Calculated properties

PBEsol on HSE06 geometries gives the complex formed by a F-on-O substitution and a Nb-on-Hf substitution in m-hafnium(IV) oxide (charge 0, spin 1, on the O site with 3 Hf at a mean 2.08 Å, about C1 symmetry, nucleus: O with 3 Hf at 2.12 to 2.22 Å and 1 Nb at 2.17 Å, 2.17 Å from the atom with the most spin) an a$_{iso}$(¹⁷O) of 2.79 MHz, a ¹⁷O dipolar hyperfine coupling T (A∥ = a$_{iso}$ + 2T) of 1.53 MHz, a ¹⁷O quadrupole coupling constant of -1.46 MHz and a local spin population from Voronoi analysis of 0.062 electrons.
HSE06 hybrid DFT predicts that the complex formed by a Ca-on-Al substitution and a Ca-on-Al substitution in α-aluminum(III) oxide [R-3c] (charge -1, spin 1/2, about C1 symmetry, nucleus: O with 4 Al at 1.85 to 1.97 Å, 4.96 Å from the atom with the most spin) has an a$_{iso}$(¹⁷O) of -2.99 MHz, a ¹⁷O dipolar hyperfine coupling T (A∥ = a$_{iso}$ + 2T) of -3.03 MHz, a ¹⁷O quadrupole coupling constant of 2.34 MHz, a η$_Q$ of 0.47, a local spin population from Voronoi analysis of 0.016 electrons and an integrated p spin density inside the atomic PAW sphere of 0.014 electrons.